Q: What does PBEsol ΔSCF on r2SCAN+rVV10 geometries give for a surface Ni atom (bonded to 4 Si, and to Mo of the adsorbate; 0.1 Å below the adsorbate-free surface's top heavy atom) beside reacted MoF6 (split into F4Mo (on Ni and Si) and 2 × F (on Si)) on clean NiSi(010) surface (indexed in Pnma with b as the shortest axis) (areal coverage of 0.89 per square nanometer) (remark: its lab check passed, but had no case like this; the thin slab distorts; the surface is metastable, as it has a lower form; other products may be lower)?
A: The core-level Ni 2p3/2 binding-energy shift (relative to the substrate's own line) is -0.81 eV.

Q: What does RPBE ΔSCF on r2SCAN+rVV10 geometries give for a Ni atom (bonded to 4 O) of gaseous bis(acetylacetonato)nickel (Ni(acac)2) (isolated gas-phase molecule) (remark: its lab check passed, but lacked some of these elements; functionals disagree widely; less sure for a transition metal in a compound)?
A: The core-level Ni 2p3/2 binding-energy shift (relative to Ni bonded to 4 C in gaseous Ni(CO)4) is -2.27 eV.

Q: What does PBEsol ΔSCF on r2SCAN+rVV10 geometries give for a surface Ni atom (bonded to 12 Ni; 1.7 Å below the surface's top heavy atom; one of 16 alike) of bare Ni(100) (remark: about the mean of a spin-split line)?
A: The core-level Ni 2p3/2 binding-energy shift (relative to the substrate's own line) is 0.03 eV.

Q: What does PBEsol ΔSCF on r2SCAN+rVV10 geometries give for a Ni atom (bonded to 4 C, and to 2 Ni and 2 Al of the surface) of intact adsorbed Ni(CO)4 on clean NiAl(110) surface (areal coverage of 1.08 per square nanometer) (remark: not checked against measurements; partly dissociated, with a bond stretched by over 18%; at best metastable, as a reacted form is lower; less sure for a transition metal in a compound)?
A: The core-level Ni 2p3/2 binding-energy shift (relative to Ni bonded to 4 C in gaseous Ni(CO)4, after adding the adsorbate-free surface's work function) is -2.81 eV.